DFT results

formula, symmetry, functional, remark, lowest optical phonon frequency at Γ (imaginary shown as negative) [cm^-1]
Ti4Nb2CN5, C2/m, GGA-PBEsol, -, 149.5
TiMo8, I4/mmm, EAM (force field), -, 136.3
SrMg2Y, P4/mmm, GGA-PBEsol, -, 89.24
Zr2Co2Au, P4/mbm, GGA-PBEsol, -, 78.62
CsRb2MgBr5, Immm, MACE-MPA-0 (machine-learned potential), -, 25.86
LaTi2Ga4, I4/mmm, PET-MAD-S 1.6 (machine-learned potential), -, 107.2
Rh2Co, P-3m1, GGA-PBEsol, -, 76.42
Na3TaS4, I-42m, GGA-PBEsol, -, 52.72
CaYRh2, P4/mmm, PET-OMat-S (machine-learned potential), -, 107.1
La2PdZn, P21/m, PET-MAD-S 1.6 (machine-learned potential), doubtful: it relaxed to a cell whose proportions differ from the given one's by over 8%, 52.66
ordered Cd0.8Zn0.2Se0.4Te0.6, R3m, PET-OMat-S+D3(BJ) (machine-learned potential), -, 19.82
V2Co2Zn, P4/mbm, r²SCAN, -, 111.9
CsRbCd2P2, P-3m1, DFT-LDA, -, 48.36
ordered Hg0.2Zn0.8Se0.2Te0.8, Cm, GGA-PBEsol, -, 25.85
Nb5Cr4Fe, P4/mmm, PET-OMat-S (machine-learned potential), -, 43.34
Ru5Ni, R32, GGA-PBEsol, -, 162.7
ordered In0.4Al0.6P0.4As0.6, C2, GGA-PBEsol, -, 72.05
AgGa2Al3, C2/m, PET-OMAD-S (machine-learned potential), -, 58.30
SrZnGa2, Cmcm, GGA-PBEsol, -, 71.18
PtPd5Cu6, Cmmm, GGA-PBEsol, -, 37.09
CaAl2Se4, I422, PET-MAD-S 1.6 (machine-learned potential), -, 61.33
Mn2GaGe, I4mm, MACE-MPA-0 (machine-learned potential), -, 89.83
MgRh2Ni, I-4m2, GGA-PBEsol, -, 163.0
Tl2HgSiTe4, I-42m, GGA-PBEsol, -, 19.88
CoCu3Al5, I-4m2, EAM (force field), -, 14.56
ScAgCuIn, F-43m, GGA-PBEsol, -, 105.0
AuCu2In4, C2/m, DFT-LDA, -, 69.84
Zr4GaPN2, P-6m2, PET-OMat-S (machine-learned potential), -, 92.16
RbNiInCl6, P312, MACE-MPA-0 (machine-learned potential), -, 52.77
BaCuBiSe3, P21/m, GGA-PBEsol, -, 34.41
ordered CaAuP0.5Sb0.5, P3m1, GGA-PBEsol, -, 54.70
CaLaPd2As2, P-3m1, PET-OMat-S (machine-learned potential), -, 64.64